HISS + one-dimensional multiphonon theory with HSE06 coupling gives Mg on Zn's site next to a vacancy of Zn in InGaZnO4 in P2/m (with its cations ordered, net spin 1 μB at charge +1 and 0 μB at charge 0) (remark: one charge is never the lowest (negative U); other routes probably dominate; such values missed their lab check badly, and real capture can be far faster) an electron capture cross-section σn at room temperature via direct multiphonon emission, defect charge q = +1 before capture of 1.3e-15 cm².